DFT results

LaCu$_{2}$SnGe (I4mm) was studied in DFT-PBEsol, where its average volume per atom equals 19.3 Å3/atom.